Simulation summary

compound, symmetry, case, method, E_strain [meV atom⁻¹], longitudinal stress in uniaxial tension (+) or compression (−) [GPa]
ZrPt2NiSi4, Pm, -1.2% uniaxial strain along [001], PET-OMat-S (machine-learned potential), 0.446, -0.778